| Crystal | Space group | System | Theory | Remark | Result |
|---|---|---|---|---|---|
| hydroxylated HfO2 (monoclinic) (-111), 2.3 terminal + 2.3 bridging OH/nm^2 | - | reaction O-H* + Mn(EtCp)2 → O-Mn(EtCp)* + EtCpH (first ligand exchange), surface cell area 1.31 nm² | r²SCAN+rVV10 | this method missed its lab check on barriers; a lower path may exist | max(Ej − Ei) over all states i and later states j of the reaction path, including the desorbed state 0.59 eV |
| a-Ga-Zn-O (cation ratio Ga:Zn = 5:1) | - | Ga atom (bonded to 4 O; 3.51 Å from the defect) at an O vacancy with one H 2.2 Å away (charge -1; as H on metal; the missing O was bonded to 2 Ga and 1 Zn; the metals nearest to the vacant site are Ga at 1.4 Å, Ga at 1.6 Å, Zn at 2.4 Å, Ga at 2.7 Å and Zn at 3.1 Å) | r²SCAN | not checked against measurements; a learned potential made the glass; metals trap two of the electrons; without the cell's charged background, about 0.2 eV higher per unit of positive charge; with the core hole its sign may differ | Ga 1s binding energy shift in the initial-state approximation, relative to the Ga mean in the pristine film -0.05 eV; defect-induced initial-state shift in the Ga 1s binding energy of the same atom -0.16 eV |
| aqueous conversion of [In(C2HO4)(H2O)5]²⁺ (octahedral, singlet, ligand bound by 1 carboxyl O, protonated at carboxyl O) to [In(C2HO4)(H2O)6]²⁺ (capped trigonal prismatic, singlet, ligand bound by 1 carboxyl O, protonated at carboxyl O) | - | balanced by liquid water; ligand, in any protonation state: oxalate | ωB97M-V/SMD//B3LYP-D4 with 12 explicit outer waters and a learned potential's vibrations | not checked against measurements; unsure by about 10 kJ/mol | ΔG° at 25 °C 12.0 kJ/mol |
| Ta3N5 | Cmcm | interstitial Pt | r²SCAN with HSE06 band edges | a lower state may be missing; spin-orbit coupling matters here, and is left out; less sure for a partly filled d or f shell | (0/+2) thermodynamic transition level above the valence band edge 1.42 eV; (0/+2) thermodynamic transition level below the conduction band edge 0.85 eV |